Simulation summary

crystal	system	functional	remark	result
CH$_{3}$N adsorbed on the Mo(111) surface	-	rev-vdW-DF2	-	minimum bond length from adsorbed-species nitrogen to surface molybdenum 2.09 angstrom; longest C-H bond length in the adsorbate 1.12 angstrom; d_C–N of the adsorbed species 1.47 angstrom
NEt3 adsorbed on bare β-Mo2N(001)	adsorbed as the whole molecule, 0.69 per square nanometre	rev-vdW-DF2	the surface is metastable, as it has a lower form	min. d(N–Mo), adsorbate N to surface Mo 2.43 angstrom